Compound	Symmetry	Case	Theory	Remark	Relaxed ΔW_sep per Sc atom (bulk-to-surface E_seg, negative if embrittling) [eV]	Relaxed (W_sep − W_sep,pure)/W_sep,pure [%]
cubic Al	Fm-3m	brittle cleavage along a (111) sheet of Sc solutes occupying Al lattice sites, 3.63 Sc per nm² or 1 per 4 primitive cells of the plane, neutral cell, cut between atomic planes 2.30 Å apart	DFT-r2SCAN	this method missed its lab check	0.06	1.9